Simulation summary

According to r2SCAN, CrSrN2 (P21/c, #14) has a Pugh ratio (K/G) of 3.30, a v_l of 5.25 km s⁻¹, a transverse wave speed c_T of 2.44 km s⁻¹, a mean acoustic wave velocity of 2.75 km s⁻¹, a Θ_D of 333 K and a minimum phonon thermal conductivity of 0.93 W/(m·K).